First-principles data

According to PBEsol, silver antimony sulfide (space group R3m) (remark: without LO-TO splitting) has a maximum zone-center phonon frequency (no LO-TO splitting) of 343 cm^-1.

According to PBEsol, Pb3SnTi2O9 (space group Cm) has an avg. NN distance at the Sn site (6 neighbors) of 2.065 Å.